Calculated properties

Calculations on a surface Mo atom (bonded to O, H and 10 Mo; 1.2 Å below the adsorbate-free surface's top heavy atom; one of 2 alike) beside adsorbed atomic H on 0.5 ML O(3-fold hollow)/Mo(110)-(2×1) (surface coverage 0.89 nm⁻²) with RPBE ΔSCF on r2SCAN+rVV10 geometries yield a core-level Mo 3d5/2 binding energy (from the Fermi level, calibrated to one measured line) of 228.01 eV and a core-level Mo 3d5/2 binding-energy shift (relative to the substrate's own line) of 0.11 eV.